crystal  space group  case  functional  remark  result
FeNi$_{9}$Zn$_{2}$  P4/mmm, no. 123  -  DFT-PBEsol  -  cell parameter a 3.507 Å; unit cell dimension c 10.51 Å; density ρ 9.184 g/cm^3; mean NN distance 2.461 Å; minimum first-shell coordination distance d$_{min}$ of Ni 2.443 Å; maximum first-shell bond length around nickel 2.509 Å
wurtzite InAs  P6$_{3}$mc, no. 186  +3% strain along the [0001] axis, no transverse cell relaxation  DFT-r2SCAN  -  mean NN distance 2.663 Å; minimum first-shell coordination distance d$_{min}$ of As 2.663 Å; maximum first-shell bond length around arsenic 2.702 Å
GeSiO4  I41md  +3% biaxial strain in the (001) plane  BEEF-vdW  -  calculated band gap 2.53 eV
Ba$_{2}$UNiO$_{6}$  Fm$\bar{3}$m, no. 225  -  TASK  -  largest local spin magnetic moment μ$_{spin}$ 1.636 μ_B
FePt2Cd  P4/mmm  -  N12  -  mean atomic volume 15.2 Å³ per atom
La7YO12  Pm  +1.6% biaxial strain in the (001) plane  DFT-HSE06  -  mean atomic volume 15.8 Å³ per atom
C15 LaNi$_{2}$  Fd$\bar{3}$m, no. 227  -  DFT-PBEsol  -  average DOS within approximately ±0.2 eV of the Fermi level 0.597 states/eV per atom; Hill shear modulus 35.15 GPa; VRH Young's modulus 95.91 GPa; C$_{11}$ 157.1 GPa; C$_{12}$ 97.92 GPa; C$_{44}$ 39.45 GPa
ScSe$_{3}$  Cmcm, no. 63  [010] axis strained uniaxially by +2.4%  r²SCAN+D3(BJ)  -  mean atomic volume 21.4 Å³ per atom
Sc5SiSe4S  C2/m  -  DFT-r2SCAN  -  average DOS within approximately ±0.4 eV of the Fermi level 0.240 states/eV per atom
NbCo6Si5  Cmmm  at 6 GPa  DFT-HSE06  -  mean atomic volume 10.7 Å³ per atom
Nb$_{2}$VN$_{3}$  Cm, no. 8  +2.4% strain along the [100] axis, no transverse cell relaxation  DFT-r2SCAN  -  mean NN distance 2.142 Å; minimum first-shell coordination distance d$_{min}$ of N 2.087 Å; maximum first-shell bond length around nitrogen 2.263 Å
BaAl$_{2}$Ga$_{2}$O$_{7}$  P6$_{3}$/m, no. 176  P = 6 GPa  DFT (LDA)  -  calculated band gap 4.23 eV
CH$_{3}$F$_{2}$NOS  P$\bar{1}$, no. 2  P = 2 GPa  PET-OMAD-S+D3(BJ) (machine-learned potential)  without LO-TO splitting  highest Γ-point phonon frequency 3084 1/cm
SrCr$_{2}$O$_{5}$  P2$_{1}$/m, no. 11  -  WC  doubtful: it includes the strain energy of another functional's geometry  ΔE$_{f}$ -2.32 eV atom⁻¹
NiGeO$_{3}$  R32, no. 155  R32 atomic arrangement with 75% mixed pairs  DFT-HSE06  -  magnetic moment 0.40 μB per atom
C14H18Ag2Cl4N2  C2/m  -1.5% biaxial strain in the (001) plane  HISS  -  calculated band gap 1.63 eV
NbCo2NiSi5  P3m1  +1.5% uniaxial strain along [1-100], other dimensions held  DFT-r2SCAN  -  average DOS within approximately ±0.2 eV of the Fermi level 0.215 states/eV per atom; total energy per atom referenced to zero strain 2.720 meV/atom; uniaxial tensile stress (negative in compression) 4.518 GPa
CaTi$_{2}$O$_{4}$  Cmcm, no. 63  [100], [001] shear strain component = +3%  PBEsol+DMFT  -  largest long-lived d-shell local moment in the paramagnetic state 0.226 μ_B; maximum instantaneous local moment of a d shell 1.335 μ_B; mass enhancement factor 1.448
MgTa$_{2}$S$_{4}$  Pnnm, no. 58  -  DFT-PBEsol  -  ΔE$_{f}$ -1.29 eV atom⁻¹
NbCo$_{3}$Ti$_{2}$  P4/mmm, no. 123  -  DFT-PBEsol  -  mean atomic volume 12.9 Å³ per atom
C3H9ISn  P21/m  -  r²SCAN+D3(BJ)  -  mean atomic volume 13.5 Å³ per atom
TiTe$_{5}$  Cmmm, no. 65  -  MACE-MPA-0 (machine-learned potential)  -  Hill shear modulus 15.67 GPa; VRH Young's modulus 41.89 GPa; Hill-averaged Poisson ratio 0.336; speed of sound (longitudinal, polycrystalline) 3.161 km/s; polycrystalline transverse sound velocity 1.570 km/s; Debye temperature from elastic constants 169.1 K
VSn$_{2}$  P6$_{4}$22, no. 181  fixed NbSn$_{2}$ cell  DFT-PBEsol  -  average DOS within approximately ±0.2 eV of the Fermi level 0.709 states/eV per atom; near-E$_{F}$ spin polarization 24.49 %; largest local spin magnetic moment μ$_{spin}$ 0.675 μ_B
Ta$_{2}$NbMo$_{6}$  C2/m, no. 12  -  PET-OMat-S (machine-learned potential)  -  Hill shear modulus 84.01 GPa; VRH Young's modulus 224.6 GPa; Hill-averaged Poisson ratio 0.337; speed of sound (longitudinal, polycrystalline) 5.448 km/s; polycrystalline transverse sound velocity 2.701 km/s; Debye temperature from elastic constants 354.5 K